When the reaction SiFCH3* → SiCH3* + F* on Ru/Si-terminated CsCl-type RuSi(110) is calculated with RPBE//rev-vdW-DF2 (remark: no saddle, and the path may rise further), the ΔE_max of the proposed path vs. adsorbed reactant is 0.66 eV.
When cyclo[CCCHCHCH](ads) → CCHCHCHC(ads) on Ru(101̄1) is calculated with optB88-vdW//rev-vdW-DF2 (remark: the same calculation in rev-vdW-DF2 missed its lab check; no saddle, as the path falls straight to the products), the ΔE_max of the proposed path vs. adsorbed reactant is 0.67 eV.
When *Al(CH₃)ClF → *AlClF + *CH₃ on the Al-terminated (100) facet of RuAl is calculated with r2SCAN+rVV10//rev-vdW-DF2 (remark: the same calculation in rev-vdW-DF2 missed its lab check; no saddle, as the path falls straight to the products), the ΔE_max of the proposed path vs. adsorbed reactant is 1.49 eV and the maximum energy along the proposed reaction path, relative to the gas-phase reactant is -1.05 eV.
When the reaction Rh(CH3NC(CH2)NCH3)* → Rh* + CH3NC(CH2)NCH3* on Si-terminated MnP-type RhSi(011) (axes b < a < c) is calculated with RPBE//rev-vdW-DF2 (remark: no saddle was found on the path; the top lies below the separated reactants or products), the ΔE_max of the proposed path vs. adsorbed reactant is 0.59 eV.
We ran r2SCAN+rVV10//rev-vdW-DF2 on the reaction Mo((CH3)3CN)* → Mo* + (CH3)3CN* on Mo(110) precovered with 10.7 O per nm² (A = 1.12 nm²) (remark: the same calculation in rev-vdW-DF2 missed its lab check on clean surfaces' barriers; the layer rearranges into a higher form than its reference, and a lower one may exist; the layer has a lower arrangement that the search missed; no saddle, and the path may rise further) and found that its ΔE_max of the proposed path vs. adsorbed reactant is 0.28 eV.
We ran optB88-vdW//rev-vdW-DF2 on SiBr₂I₂* → SiBr₂I* + I* on the Si-terminated (101̄1) surface of hexagonal MoSi₂ (remark: the same calculation in rev-vdW-DF2 missed its lab check; the surface itself rearranges; no saddle, as the path falls straight to the products) and found that its ΔE_max of the proposed path vs. adsorbed reactant is 0.14 eV and its maximum energy along the proposed reaction path, relative to the gas-phase reactant is -0.66 eV.
We ran r2SCAN+rVV10//rev-vdW-DF2 on dissociation of adsorbed Rh(PF₃) into Rh* and PF₃* on Rh(211) (remark: the same calculation in rev-vdW-DF2 missed its lab check; no saddle, as the path falls straight to the products; the slab's lower magnetic state isn't used) and found that its ΔE_max of the proposed path vs. adsorbed reactant is 0.07 eV.
When Al(CH₃CH(CH₂)CH₃)3I* → Al(CH₃CH(CH₂)CH₃)3* + I* on the Al-terminated Al₃Ti(110) surface is calculated with r2SCAN+rVV10//rev-vdW-DF2 (remark: the same calculation in rev-vdW-DF2 missed its lab check; no saddle was found on the path), the ΔE_max of the proposed path vs. adsorbed reactant is 0.25 eV.
When the reaction Co(cyclo[CCHCHCHCH])(CO)2* → Co(CO)2* + cyclo[CCHCHCHCH]* on Al/Co-terminated CoAl(110) is calculated with r2SCAN+rVV10//rev-vdW-DF2 (remark: the same calculation in rev-vdW-DF2 missed its lab check; the energy of spin polarization is rev-vdW-DF2's; no saddle, and the path may rise further; the slab's lower magnetic state isn't used), the ΔE_max of the proposed path vs. adsorbed reactant is 1.59 eV.
We ran RPBE//rev-vdW-DF2 on *Al(CH₃)₂Cl₂ → *Al(CH₃)₂Cl + *Cl on the Al/Rh-terminated RhAl(110) facet (remark: no saddle was found on the path) and found that its ΔE_max of the proposed path vs. adsorbed reactant is 0.46 eV.
When the reaction Ti(NH3)I4* → TiI4* + NH3* on N/Ti-terminated TiN(100) is calculated with rev-vdW-DF2 (remark: this method missed its lab check; no saddle, and the path may rise further; the top lies below the separated reactants or products), the ΔE_max of the proposed path vs. adsorbed reactant is 0.61 eV.
We ran RPBE//rev-vdW-DF2 on *Al(CH₃)₂Cl → *Al(CH₃)₂ + *Cl on the Al/Sc-terminated Al₃Sc(111) facet (remark: no saddle, as the path falls straight to the products) and found that its ΔE_max of the proposed path vs. adsorbed reactant is 0.23 eV and its maximum energy along the proposed reaction path, relative to the gas-phase reactant is -0.36 eV.
We ran r2SCAN+rVV10//rev-vdW-DF2 on the reaction Ti(N(CH3)2)3* → Ti(N(CH3)2)2* + N(CH3)2* on Si-terminated C54-TiSi2(111) (remark: the same calculation in rev-vdW-DF2 missed its lab check; no saddle, as the path falls straight to the products) and found that its ΔE_max of the proposed path vs. adsorbed reactant is 0.35 eV.
When the decomposition AlHBr* → AlBr* + H* over Al-terminated γ-TiAl(110) is calculated with r2SCAN+rVV10//rev-vdW-DF2 (remark: the same calculation in rev-vdW-DF2 missed its lab check; no saddle was found on the path; the slab's lower magnetic state isn't used), the ΔE_max of the proposed path vs. adsorbed reactant is 0.09 eV.
When the reaction Cu(dmap)2* → Cu(dmap)* + dmap* on Al-terminated θ-CuAl2(001) precovered with 1.6 dmap per nm² (1.83 nm² cell, dmap: 1-dimethylamino-2-propoxide) is calculated with RPBE//rev-vdW-DF2 (remark: the layer rearranges into a higher form than its reference, and a lower one may exist; the surface itself rearranges; the barrier may be far too high, as the top wasn't joined to the reactant; no saddle, as the path falls straight to the products), the ΔE_max of the proposed path vs. adsorbed reactant is 1.75 eV.
We ran rev-vdW-DF2 on the reaction Mo(NH)F2* → Mo(HF)NF* on Mo/N-terminated β-Mo2N(001) (remark: this method missed its lab check; no saddle, and the path may rise further; the top lies below the separated reactants or products) and found that its ΔE_max of the proposed path vs. adsorbed reactant is 1.58 eV.